Calculated properties

We ran DFT-HSE06 on CaRhSi [P4/nmm] and found that its lowest optical phonon at the zone centre (negative if imaginary) is 162.8 cm⁻¹.

When Ag2CdSiS3Te [Cm] is calculated with DFT-r2SCAN (remark: without LO-TO splitting), the highest zone-center phonon frequency is 499 cm⁻¹.

When Sr3Al2O6 [I4/mmm] is calculated with DFT-HSE06, the theoretical smallest direct gap is 3.862 eV and the hole mass (harmonic mean over directions) is 1.049 m_e. When Sr3Al2O6 (Pa-3) is measured, the band gap is 6.3 eV.

When SnSiC [P-3m1] (+3% uniaxial strain along [1-100]) is calculated with SOGGA, the volume is 17.8 Å³ per atom.

We ran DFT-r2SCAN on Cu3Au-type Ir₃V (-1.5% [001] uniaxial strain) and found that its theoretical band gap is 0.00 eV.

We ran DFT-r2SCAN on ScInAlN3 [P3m1] and found that its volume is 10.8 Å³ per atom.

When Hf₄N [Pm3̄m, cubic] (-2.25% [001] uniaxial strain) is calculated with PBEsol+SOC, the lowest optical phonon at the zone centre (negative if imaginary) is 117.7 cm⁻¹.

When InCuZnMgS₄ [I4̄, tetragonal] (applied [001]–[110] shear of +6.75%) is calculated with DFT-r2SCAN (remark: without LO-TO splitting), the highest zone-center phonon frequency is 356 cm⁻¹.

We ran DFT-HSE06 on SnInAg [Amm2, orthorhombic] (remark: doubtful: it includes the strain energy of another functional's geometry) and found that its formation energy is 0.04 eV per atom.

When VLiI₃ [P6₃/mmc, hexagonal] is calculated with DFT-r2SCAN (remark: not the ground state), the largest spin moment on one atom is 2.781 μB.

We ran DFT-PBEsol on AlTiHf₂ [Fm3̄m, cubic] and found that its formation energy is -0.10 eV per atom.

When MnNi3S4 [P-43m] is calculated with optB88-vdW, the formation energy is -0.63 eV per atom.